1. Al(acac)(CH3) adsorbed on Al/Ni-terminated NiAl(110), acac: acetylacetonate: rev-vdW-DF2 closest Al(ads)–Ni(surf) contact 2.43 angstrom, shortest bond from adsorbate Al to surface Al 3.13 angstrom, Al–C bond length in the adsorbate 1.97 angstrom, longest C–C bond in the adsorbed species 1.49 angstrom, d_max(Al-O) within the adsorbate 1.86 angstrom, d_max(C-O) within the adsorbate 1.30 angstrom